Relaxed structures from a DFT study of these cases:
- perovskite SrZrO3 with 2 Sn for Zr in 8 formula units; one quasi-random cell, stress-free
- perovskite SrSnO3; stress-free

They can include metastable forms, forms that only their symmetry keeps from distorting, and reference structures, such as a clean host or a free molecule. Many lattices were held, and may come from another functional. Learned potentials proposed many of the starting structures, and made any amorphous part.

A crystal, started in the perovskite structure (SnSr4Zr3O12), loosely relaxed in PBEsol with the lattice free:
{"group": "P-1", "cell": {"a": 8.142, "b": 8.159, "c": 8.168, "alpha": 89.52, "beta": 89.95, "gamma": 89.91}, "sites": [["O", "2i", 0.0387, 0.7484, 0.5328], ["O", "2i", 0.0394, 0.5363, 0.2497], ["O", "2i", 0.0396, 0.2512, 0.0327], ["O", "2i", 0.0441, 0.0311, 0.7498], ["O", "2i", 0.2485, 0.5288, 0.9574], ["O", "2i", 0.2485, 0.4548, 0.525], ["O", "2i", 0.2498, 0.953, 0.0315], ["O", "2i", 0.2498, 0.0263, 0.4489], ["O", "2i", 0.4563, 0.0383, 0.7499], ["O", "2i", 0.4614, 0.2501, 0.0399], ["O", "2i", 0.4615, 0.7497, 0.5386], ["O", "2i", 0.4658, 0.5396, 0.2499], ["Sn", "1c", 0, 0.5, 0], ["Sn", "1g", 0, 0.5, 0.5], ["Sr", "2i", 0.2468, 0.2646, 0.7692], ["Sr", "2i", 0.248, 0.2707, 0.262], ["Sr", "2i", 0.2497, 0.7691, 0.7627], ["Sr", "2i", 0.2504, 0.7603, 0.2692], ["Zr", "1a", 0, 0, 0], ["Zr", "1b", 0, 0, 0.5], ["Zr", "1d", 0.5, 0, 0], ["Zr", "1e", 0.5, 0.5, 0], ["Zr", "1f", 0.5, 0, 0.5], ["Zr", "1h", 0.5, 0.5, 0.5]]}

A crystal, started in the perovskite structure (SnSr4Zr3O12), relaxed in PBEsol with the lattice free:
{"group": "P2_1/m", "cell": {"a": 8.158, "b": 8.15, "c": 8.161, "beta": 90.43}, "sites": [["O", "2e", 0.0279, 0.75, 0.0465], ["O", "2e", 0.0507, 0.25, 0.5231], ["O", "2e", 0.4576, 0.75, 0.9669], ["O", "2e", 0.4694, 0.25, 0.4484], ["O", "4f", 0.0348, 0.536, 0.7515], ["O", "4f", 0.2487, 0.036, 0.0353], ["O", "4f", 0.2497, 0.5442, 0.4668], ["O", "4f", 0.4656, 0.0437, 0.7501], ["Sn", "2a", 0, 0, 0], ["Sr", "2e", 0.2301, 0.25, 0.2586], ["Sr", "2e", 0.2351, 0.25, 0.7699], ["Sr", "2e", 0.2612, 0.75, 0.7318], ["Sr", "2e", 0.2691, 0.75, 0.2367], ["Zr", "2b", 0.5, 0, 0], ["Zr", "2c", 0, 0, 0.5], ["Zr", "2d", 0.5, 0, 0.5]]}

A crystal, started in the perovskite structure (SnSr4Zr3O12), relaxed in r2SCAN+rVV10 with the lattice free:
{"group": "P2_1/m", "cell": {"a": 8.17, "b": 8.166, "c": 8.173, "beta": 90.28}, "sites": [["O", "2e", 0.0264, 0.75, 0.0406], ["O", "2e", 0.0493, 0.25, 0.5218], ["O", "2e", 0.461, 0.75, 0.9659], ["O", "2e", 0.469, 0.25, 0.4494], ["O", "4f", 0.0337, 0.5328, 0.7523], ["O", "4f", 0.2478, 0.033, 0.0342], ["O", "4f", 0.2496, 0.5437, 0.4677], ["O", "4f", 0.4665, 0.0432, 0.7502], ["Sn", "2a", 0, 0, 0], ["Sr", "2e", 0.2315, 0.25, 0.2565], ["Sr", "2e", 0.2356, 0.25, 0.7685], ["Sr", "2e", 0.2594, 0.75, 0.7343], ["Sr", "2e", 0.266, 0.75, 0.2365], ["Zr", "2b", 0.5, 0, 0], ["Zr", "2c", 0, 0, 0.5], ["Zr", "2d", 0.5, 0, 0.5]]}

A crystal, started in the perovskite structure (SnSr4Zr3O12), relaxed in LDA with the lattice free:
{"group": "P2_1/m", "cell": {"a": 8.088, "b": 8.077, "c": 8.093, "beta": 90.47}, "sites": [["O", "2e", 0.0281, 0.75, 0.0468], ["O", "2e", 0.0532, 0.25, 0.523], ["O", "2e", 0.4561, 0.75, 0.9656], ["O", "2e", 0.4686, 0.25, 0.4459], ["O", "4f", 0.0359, 0.5364, 0.7518], ["O", "4f", 0.2485, 0.0366, 0.0364], ["O", "4f", 0.2497, 0.5463, 0.4657], ["O", "4f", 0.4645, 0.0456, 0.75], ["Sn", "2a", 0, 0, 0], ["Sr", "2e", 0.2288, 0.25, 0.2587], ["Sr", "2e", 0.2342, 0.25, 0.7711], ["Sr", "2e", 0.2616, 0.75, 0.7304], ["Sr", "2e", 0.2703, 0.75, 0.2354], ["Zr", "2b", 0.5, 0, 0], ["Zr", "2c", 0, 0, 0.5], ["Zr", "2d", 0.5, 0, 0.5]]}
